Simulation summary

compound; space group; case; theory; result
3C-SiC; F-43m; Mg on Si's site, 3C polytype, charge +1, spin 3/2, about Td symmetry, nucleus: C with 4 Si at 1.88 to 1.89 Å, 5.97 Å from the atom with the most spin, mean of 12 alike; DFT-HSE06; "carbon-13 contact hyperfine coupling 0.50 MHz; ¹³C anisotropic hyperfine parameter b (A∥ = a + 2b) 0.41 MHz; spin density integrated over the atom's Voronoi cell 0.010 electrons; net p-electron spin within the atom's projector augmented-wave sphere 0.006 electrons"
C; Fd-3m; B on C's site next to Si on C's site, charge 0, spin 1/2, about C3v symmetry, nucleus: C with 3 C at 1.53 to 1.55 Å and 1 B at 1.54 Å, 1.54 Å from the atom with the most spin, mean of 3 alike; PBEsol on HSE06 geometries; "carbon-13 contact hyperfine coupling 0.30 MHz; ¹³C anisotropic hyperfine parameter b (A∥ = a + 2b) 5.03 MHz; spin density integrated over the atom's Voronoi cell 0.037 electrons"